Calculated properties

## CsClF6 (R-3m), (11-20) surface, 8.6 Å film
HSE06 results
computed bandgap: 4.0 eV

## HgS (mercury sulfide) (Pmmn), (001)-oriented surface, 12.4 Å thin film
HSE06 results
valence band maximum below the vacuum level: 5.7 eV
experiment: HgS (phase not stated): ionisation energy 5.9 eV (photoelectric threshold)

## SrZn₂P₂ (P3̄m1), (112̄0)-oriented surface, 6.1 Å thin film
PBEsol results
surface energy γ: 0.8 J/m²

## Al7As2Sb5 (P1), neutral As-on-Sb antisite (site 2 of 5), 42-atom cell
r²SCAN results
average outward movement of the atoms coordinating the defect site: -0.147 Å
maximum atomic displacement in the host lattice: 0.172 Å

## Sb₆Se₂Te₇ (Cm), free-standing 2D crystal, layer number N = 1
r2SCAN+D3(BJ) results
formation energy: -0.1 eV per atom

## Ag2GeTe3 (Cmc21), (010) surface, 11.4 Å film
HSE06 results
computed bandgap: 1.1 eV
experiment: bulk Ag2GeTe3 (phase not stated): band gap 0.25 eV (thermal gap, transport)

## Na₂Ba₂UO₂S₄ (P1̄), Cd at the Na position, 25% Cd substitution
r²SCAN results
net spin magnetic moment per cell: 1 Bohr magnetons
largest local spin magnetic moment μ_spin: 0.838 Bohr magnetons

## ordered Sc₀.₂₅In₀.₅Ga₀.₂₅N (Cm), (010)-oriented surface, 8.0 Å thin film
MACE-MPA-0 (machine-learned potential) results
surface energy γ: 1.5 J/m²

## ordered InP₀.₈Sb₀.₂ (Imm2)
r²SCAN results
remark: doubtful: the gap is so narrow that the bands may be inverted
hole eff. mass (directional harmonic avg.): 0.306 mₑ

## HfTaS₂Se₂ (P2/m)
PET-OMAD-S (machine-learned potential) results
remark: doubtful: it includes the strain energy of another functional's geometry
formation energy: -1.2 eV per atom

## SnSi₅CGe₅ (Pmm2)
HSE06 results
DOS near E_F (about ±0.4 eV): 0.066 states/eV per atom

## Ba2SrCa (F-43m), (110) surface, 16.6 Å film
LDA results
remark: doubtful
DOS near E_F (about ±0.2 eV): 1.552 states/eV per atom